compound, symmetry, system, functional, remark, result
gas-phase dissociative electron attachment e⁻ + SeMe(OtBu) → SeMe⁻ + OtBu, -, -, ωB97M-V//ωB97X-D3(BJ), not checked against measurements, thermodynamic energy threshold E_thr at 0 K 0.60 eV
"AlN(0001), with three F for every four top Al atoms", -, "surface Al atom (bonded to 3 N and F; 1.8 Å below the adsorbate-free surface's top heavy atom) beside intact adsorbed BCl3, coverage 1.00 per nm²", r2SCAN+rVV10, the slab has an unscreened polarization field; a bond of the surface opens, shortest Al–N bond length 1.86 angstrom; max. Al-N bond distance 1.91 angstrom; Al-F bond distance 1.94 angstrom
ruthenium monosilicide (RuSi), "Pm-3m, No. 221", "vacancy-mediated Li diffusion, at a Si lattice site with a paired Si vacancy, rich limits bounded by the pure elements or by spontaneously forming vacancies, no competing compounds included", PBEsol on r2SCAN geometries, the same calculation in r2SCAN missed its lab check; may not be converged with the cell's size; diffusion in real samples may be far faster, Ru-rich activation energy for diffusion via equilibrium vacancies 2.65 eV; Si-rich activation energy for diffusion via equilibrium vacancies 3.57 eV
clean Ir(111) single-crystal surface, -, "ordered monolayer of the amine C10H6F17N (R-NH2 → RNH2*, R = 1H,1H,2H,2H-perfluorodecyl), coverage 2.24 molecules nm⁻², 1 per surface cell", rev-vdW-DF2, -, n(gauche) for the tail bonds 0 per cell; number of adsorbate–surface bonds averaged over the molecules 1 per molecule; bond distance between the adsorbate N and the surface Ir 2.18 angstrom
reaction N2H4* → 2 NH2* on Ru(10-15) precovered with 1.2 chd per nm², -, "1.69 nm² cell, chd: 1,3-cyclohexadiene", rev-vdW-DF2, this method missed its lab check on clean surfaces' barriers; any barrier to entering the layer is left out, "Ea,app (from the gas-phase reactant) -1.40 eV"
"GaSb:B (F-43m, N_B = 5.5×10²⁰ cm⁻³, 3.12% of Ga sites)", -, "regular array of uncharged dopant atoms, r2SCAN+rVV10-optimized cell of the undoped host, spin-orbit effects omitted", TASK on r2SCAN geometries, not checked against measurements, conduction band energy at the L point with respect to the CBM in the pristine host 0.225 eV; conduction valley shift (EL − Ec)_doped − (EL − Ec)_undoped 0.030 eV; energy of the Δ valley (0.81 of the way from Γ to X) above the conduction band minimum in the undoped host 0.684 eV; change from undoped to doped in the band-edge-referenced energy of the conduction valley 0.81 of the way from the zone centre to X 0.058 eV
splitting of surface-bound CH3CH(CH3)OH into surface-bound CH3C(CH3)OH and H on the molybdenum (110) surface already carrying 2.3 ethylcyclopentadienyl ligands per square nanometer, -, lateral cell area: 1.75 nm², harmonic transition-state theory on RPBE//rev-vdW-DF2, "may be too fast, as any rise to the separated fragments isn't counted; the reactant is unbound in this method, so this means little", lg(k_fwd/s⁻¹) at 200 °C -2.9; lg(k_fwd/s⁻¹) at 300 °C -0.2; lg(k_fwd/s⁻¹) at 400 °C 1.7
(-111)-oriented monoclinic ZrO2 after surface hydroxylation (4.5 × 10¹⁴ OH/cm² in bridging sites), -, "adsorbed product of the step O-Hf(NEtMe)3* + H2O → O-Hf(NEtMe)2(OH)* + HNEtMe (earlier: Hf(NEtMe)4 binds at O-H and loses NEtMe as HNEtMe), coverage = 0.75/nm2", r2SCAN on r2SCAN+rVV10 geometries, the product may have lower forms, adsorbate-induced VL shift vs. the surface before adsorption -0.25 eV
(110) surface of tantalum carrying 0.8 Br per nm² on the terrace, -, "etch step *Ta + *Br → TaBr(g) (the Ta is an adatom, and takes Br from the terrace), A = 1.23 nm² per surface cell", rev-vdW-DF2//r2SCAN+rVV10, not checked against measurements; a higher saddle may lie on the way; its electronic state is in doubt; the open-shell product is less sure, overall activation barrier including product desorption (maximum energy increase from any state to a subsequent one) 7.21 eV
copper (Cu), "Fm-3m, No. 225", "ordered alloy with hafnium at a site fraction x = 1/16 on the copper sublattice, neutral Im-3m Cu15Hf cell, [110] uniaxial tensile loading, all other stresses relaxed to zero", r2SCAN, -, length of the most stretched Cu–Cu bond at 0% tensile strain 2.517 angstrom; length of the most stretched Cu–Cu bond at 1% tensile strain 2.549 angstrom; length of the most stretched Cu–Cu bond at 2.5% tensile strain 2.599 angstrom; length of the most stretched Cu–Cu bond at 3.8% tensile strain 2.641 angstrom; length of the most stretched Cu–Cu bond at 4.4% tensile strain 2.662 angstrom; length of the most stretched Cu–Cu bond at 5% tensile strain 2.684 angstrom
reactant complex of the gas-phase abstraction Cu(iPr-amd) + NH2 → Cu(CH3CH(CH3)NC(CH2)NCH(CH3)CH3) + NH3, -, "doublet; iPr-amd: N,N'-diisopropylacetamidinate", ωB97X-D3(BJ), -, r_C–H (bond cleaved in the reaction) 1.10 angstrom; C-H MBO (bond broken on reaction) 0.94; N-H bond distance (bond that forms during the reaction) 6.18 angstrom; MBO of the N–H bond that forms in the reaction 0.00
ditantalum silicide (Ta2Si), "I4/mcm, No. 140", "suspended (101)-oriented film, 1.17 nm in thickness,, 18 atomic planes, Ta termination top and bottom, bulk-truncated d12(Ta–Si) = 0.34 Å, 300 K, I ∥ [1-1-1]", r2SCAN, not checked against measurements, ballistic conductance per width G/W at -0.2 eV relative to the Fermi level 4.52 G₀/nm; ballistic conductance per width G/W at -0.1 eV relative to the Fermi level 4.30 G₀/nm; ballistic conductance per width G/W at +0.1 eV relative to the Fermi level 4.12 G₀/nm; ballistic conductance per width G/W at +0.2 eV relative to the Fermi level 4.38 G₀/nm
the aqueous cleavage of the Si-C bond of Si(OH)3-CH3 (a cluster model of a low-k organosilicate) by HF, -, "2 further explicit waters, etchant at 1 mol/L, associative path", ωB97M-V/C-PCM//B3LYP-D4, this method missed its lab check, "free energy of the pre-reaction complex with respect to the isolated reactants at 25 °C 24.0 kJ/mol; first transition-state Gibbs energy referenced to infinitely separated reactants (silicon–fluorine bond formation and 2 hydrogen transfers, 25 °C) 89.1 kJ/mol; relative Gibbs energy of the intermediate adduct (25 °C, separated reactants taken as zero) 78.1 kJ/mol; G_rel(TS2) at 25 °C (Si–C bond rupture and H transfer, separated reactants = 0) 172.3 kJ/mol; Gibbs energy ΔG of the post-reactive complex relative to the reactants at infinite separation (25 °C) -92.1 kJ/mol"
Ti(0001) with 3.4 F per nm² on its terrace, -, "etch step *TiF + *F → TiF2(g) (the Ti is an adatom, and takes F from the terrace), 1.19 nm² cell", rev-vdW-DF2//r2SCAN+rVV10, not checked against measurements; its electronic state is in doubt; r2SCAN+rVV10's magnetism here may be an artefact, energy barrier 0.54 eV; transition-state energy relative to the adsorbed products 0.34 eV
amorphous indium-zinc oxide (1:1 In:Zn), -, "Zn atom (with a share of the trapped electrons; neighbours O at 1.94 and 1.99 Å; H at 1.88 Å; nearest metal Zn at 2.76 Å; 1.88 Å from the defect) at an O vacancy holding one H (charge -1; as H on metal; the missing O was bonded to 1 In and 2 Zn; nearest metals Zn at 1.8 Å, In at 2.4 Å, Zn at 2.4 Å, In at 3.4 Å and Zn at 3.7 Å)", r2SCAN, "such values missed their lab check; a learned potential made the glass; it may ionize in a larger cell; metals trap two of the electrons, and in HSE06 such forms are almost never as stable as charge +1", ⁶⁷Zn quadrupolar coupling constant C_Q 14.4 MHz; asymmetry ηQ of the quadrupole coupling tensor 0.86
wurtzite ZnO with Ce on 2.08% of the cation sites and compensating vacancies on 2.08% of the cation sites, -, "stress-free, one quasi-random Zn46CeO48 cell, uniform polarization reversal through the layered hexagonal structure", r2SCAN+rVV10, this method missed its lab check; real films switch at far lower fields, "intrinsic Ec from the steepest slope of the path (forward) 16.9 MV/cm; intrinsic coercive field from max. dE/dP along the path, backward switching 17.0 MV/cm"
Ge(111) covered by 1 ML H (one per top Ge atom), -, "etch step (*Ge)GeBr3 + Br2(g) → *GeBr + GeBr4(g) (Br2 breaking the last Ge-Ge back bond; once the site has reacted with 2 HBr), A = 1.25 nm² per surface cell", HSE06-D3(BJ)//r2SCAN+rVV10, not checked against measurements, ΔE_ads before reaction (negative if bound) -0.52 eV; reaction energy ΔE = E(separated products) − E(separated reactants) -1.58 eV
amorphous In-Ga oxide (In:Ga = 1:2), -, "O atom (bonded to 1 In and 2 Ga; 3.43 Å from the defect) at interstitial H (charge +1; as a hydroxyl; nearest metals Ga at 2.4 Å, Ga at 2.5 Å, In at 3.0 Å, Ga at 3.2 Å and Ga at 3.3 Å)", r2SCAN, "not checked against measurements; a learned potential made the glass; includes a lasting rearrangement of the glass; without the cell's charged background, about 0.2 eV higher per unit of positive charge; with the core hole its sign may differ", "ΔEB(O 1s, initial state) with respect to the pristine-film O average -0.44 eV; O 1s binding energy shift in the initial-state approximation, relative to the same atom without the defect -0.17 eV"
conversion of surface-bound Al(CH3)2 and NiCl2 into surface-bound Al(CH3)2Cl and NiCl on Ni(111), -, -, harmonic transition-state theory on r2SCAN+rVV10//rev-vdW-DF2, "the same calculation in rev-vdW-DF2 missed its lab check on barriers; a bond is so stretched that an adsorbate may be little more than its pieces; a pose with a barely broken bond is lower; only an estimate, as no saddle converged", "log10 of the reverse rate coefficient in s⁻¹ per surface site at 300 °C, for unit coverages of the reacting species 11.7"
"SiH2Cl2* → SiH2Cl* + Cl*, Ni/Si-terminated NiSi(111), 1.9 Me-amd nm⁻² precoverage", -, "1.54 nm² cell, Me-amd: N,N'-dimethylacetamidinate", rev-vdW-DF2, "not checked against measurements; an adsorbed state may be short-lived; the layer rearranges into a higher form than its reference, and a lower one may exist; the search may have missed a lower arrangement of the layer", "energy change of the surface reaction, each species adsorbed on its own -1.04 eV"
rupture by HF in an aqueous medium of the silicon-silicon bond in the SiF3-Si(SiH3)2GeH3 cluster used to model SiGe, -, "extra explicit waters: 3, etchant: 1 M, mechanism: associative", ωB97M-V/SMD//B3LYP-D4, "this method missed its lab check; the change with temperature is unreliable; B3LYP-D4 and ωB97M-V disagree, so the saddle may be misplaced", ΔG‡ at 80 °C (maximum rise in G from the reactants or any prior minimum) 99.1 kJ/mol; lg(k/s⁻¹) per bond from Eyring theory at 80 °C and c(etchant) = 1 mol/L -1.8
LaAlO3 in non-crystalline form, -, "one Ne atom, at one cell's bottleneck, in a ring of 2 Al, 2 La and 4 O atoms, centred 1.35 Å from the nearest atom of the undisturbed glass, closest contact Ne to O 2.32 Å, at the transition state", r2SCAN+rVV10, "a learned potential made the glass; bonds of the glass change; the top is approximate, as no saddle converged", Bader charge on Ne -0.06 e; maximum host-atom displacement 0.99 angstrom; energy cost of deforming the glass 1.12 eV
uncovered (0001) face of cobalt, -, "Cl atom (bonded to Hf, and to 3 Co of the surface; one of 2 alike) of intact adsorbed HfCp2Cl2, coverage = 1.19/nm2", RPBE ΔSCF on r2SCAN+rVV10 geometries, "its lab check passed, but had no case like this", "Cl 2p3/2 BE (vs. EF, one-point calibration to experiment) 199.44 eV"
a-SiC:H with 42 at.% H (modeled as Si40C44H60), -, "reaction Si-Si + H2S → Si-SH + H-Si of one molecule with one Si-Si bond, at a single typical bond 2.31 Å long, where the attacked atom has 1 Si–H, 2 Si–C and 1 Si–Si bonds and the leaving atom has 2 Si–C and 2 Si–Si, its back-bonds at 103°, 113° and 114° to the reacting bond", rev-vdW-DF2 on r2SCAN+rVV10 geometries, the same calculation in r2SCAN+rVV10 missed its lab check on reaction energies; the glass is a bond-switching model, energy of the product minus that of the free molecule plus the empty glass 1.13 eV